Simulation summary

formula; space group; measured; method; remark; result
VZr2Si; #129; -; DFT-r2SCAN; -; volume 18.4 Å3/atom
Mn3Al2SiO12H2; #6; -; r2SCAN+rVV10; -; "max. atomic moment 2.42 Bohr magnetons; μ_0M 0.00 T; min(E_non-FM) − E_FM -16 meV per magnetic atom"
AlBeLa2GeSi; #186; -; DFT-r2SCAN; -; formation enthalpy -0.71 eV/atom
La2YCuO5; R3m; -; DFT-r2SCAN; -; total magnetic moment per atom 0.00 μB per atom
Re4Al6La6Sr6Ba3O35; #71; -; DFT-r2SCAN; -; formation enthalpy -3.06 eV/atom
ZrAl6Sr7O18; #148; -; DFT-r2SCAN; -; bulk elastic modulus 152 GPa
TiZr2N4; #122; -; DFT-r2SCAN; -; calculated energy gap 0.68 eV
CuS (copper monosulfide); #166; CuS (P63/mmc): density = 4.6 g/cm³ (288 to 298 K), cohesive energy = 670.2 kJ/mol (standard enthalpy of atomisation at 298 K); r2SCAN+rVV10; -; "calculated density 4.74 g cm⁻³; E_coh 3.89 eV/atom; density of states at the Fermi level 0.602 per eV per atom"
V3Fe5Zn2; R3m; -; DFT-r2SCAN; -; volume 12.7 Å3/atom
Ir6In2B; Fm-3m; -; DFT-r2SCAN; -; "calculated density 17.59 g cm⁻³; energy above the convex hull of competing phases 36 meV atom⁻¹; E_coh 6.12 eV/atom; density of states at the Fermi level 0.63 per eV per atom"
NaSbN2(1 0 2) slab; #122; -; DFT-r2SCAN; -; surface energy σ 1.59 J m⁻²
MgAl6P4Te4; F-43m; -; r2SCANh; -; volume 25.4 Å3/atom
CoMoOF5; P1; -; r2SCAN+U+rVV10; -; "max. atomic moment 2.62 Bohr magnetons; μ_0M 0.00 T; min(E_non-FM) − E_FM -13 meV per magnetic atom"
LaNiInRuO6; Pc; -; r2SCAN+U; -; "calculated density 7.23 g cm⁻³; energy above the convex hull of competing phases 64 meV atom⁻¹"
Be5BO5N; #156; -; DFT-r2SCAN; -; "shear modulus μ 192 GPa; Young's modulus 458 GPa"
Ti5C2S; #59; -; DFT-r2SCAN; the magnetic order is undecided; "max. atomic moment 0.09 Bohr magnetons; μ_0M 0.02 T; absolute DOS spin polarization at E_F 1 %; min(E_non-FM) − E_FM 2 meV per magnetic atom"